Simulation summary

Q: What does r²SCAN give for rhombohedral stannous metaphosphate (space group #148)?
A: The magnetization M is 0.00 μ_B/atom.

Q: What does r²SCAN give for hexagonal PdPo(10-11) (space group #194)?
A: The surface energy σ is 0.64 J m⁻².

Task: estimate the r²SCAN result for clinopyroxene-type lithium metavanadate.
Answer: high-frequency dielectric constant ε_∞ (r2SCAN) 3.73

Q: What does HSEsol give for Ga4GeS4 (space group Pa-3)?
A: The formation energy is -0.68 eV/atom.

Task: estimate the HSE06 result for Be3Sn2P4Se (space group I-4m2).
Answer: HSE06 minimum same-k energy spacing from the lowest conduction band to the next near the conduction band minimum (up to 5 eV) 0.17 eV

Task: estimate the Meep, on r2SCAN+rVV10 with the gap of HSE06 result for Rb2Mg3Te4 (space group Ibam).
Answer: wire-grid extinction ratio (ER) at λ = 248 nm 44.2 dB and pass-axis transmittance of the wire grid at 248 nm 34 %

Task: estimate the r2SCAN+rVV10 result for cubic Pd6TeS8 (space group #225).
Answer: bulk modulus 92 GPa

Q: What does r²SCAN give for the (100) surface of Cs2BaW2O8 (space group C2/c)?
A: The surface energy σ is 0.18 J m⁻².

Task: estimate the r2SCAN+DMFT at 600 K with no U on the anions result for rhombohedral TaV3O6 (space group #146) (double counting: following, bands: r2scan, kelvin: 600, wavelength: 633) (remark: with a gap that is probably too wide).
Answer: reflectivity at 633 nm (DMFT) 20 %, DMFT absorption coefficient at 633 nm 8.9 per μm, photon energy at which an insulator's DMFT absorption coefficient reaches 5 μm⁻¹ 1.3 eV and DMFT-calculated solar absorptivity at a film thickness of 200 nm 70 %

Q: What does r²SCAN give for monoclinic PbLaBi3Nb2O11Te(001) (space group #4)?
A: The surface energy σ is 0.46 J m⁻².

Task: estimate the a learned potential, harmonic, on a structure that the potential relaxed and DFT didn't result for trigonal Mg3B4O (space group #164).
Answer: lowest Γ-point optical phonon frequency from a machine-learned potential (negative if imaginary) -131 1/cm, highest zone-centre mode wavenumber from an ML force field neglecting LO/TO splitting 725 1/cm, MLIP-predicted frequency of the softest cell-doubling mode (negative for an unstable mode) -128 1/cm, largest imaginary phonon frequency from a machine-learning potential (given as negative, 0 if none) -131 1/cm and maximum phonon frequency (machine-learning potential) 910 1/cm

Task: estimate the r²SCAN result for Mo2N (space group P63/mmc).
Answer: magnetization M 0.00 μ_B/atom

Task: estimate the r2SCAN+U, harmonic result for rhombohedral Mg3WO6 (space group #146).
Answer: r2SCAN+U frequency of the lowest zone-center optical mode (imaginary reported as negative) 194 1/cm, r2SCAN+U maximum zone-center phonon frequency without the nonanalytic correction 821 1/cm, r2SCAN+U frequency of the lowest cell-doubling zone-boundary phonon (imaginary modes listed as negative) 102 1/cm, largest imaginary phonon frequency (r2SCAN+U, reported as negative, 0 if none) 0 1/cm, phonon ω_max (r2SCAN+U) 834 1/cm and r²SCAN+U mean phonon frequency ⟨ω⟩ 398 1/cm

Task: estimate the r²SCAN result for Fe3Ag2Au3 (space group P4/mmm) (remark: the magnetic order is undecided).
Answer: largest atomic magnetic moment 3.10 Bohr magnetons, saturation magnetization 0.00 T, absolute DOS spin polarization at E_F 0.00 % and energy of the lowest non-ferromagnetic order relative to the ferromagnetic state -0.9 meV per magnetic atom

Task: estimate the isotropic Eliashberg theory in r2SCAN result for hexagonal Ca3ZnAl2Si3 (space group #189) (spin-orbit: if heavy).
Answer: superconducting T_c within the isotropic approximation to Eliashberg theory 1.2 K

Q: What does r²SCAN give for hexagonal WRe2N (space group #187)?
A: The formation energy is -0.16 eV/atom.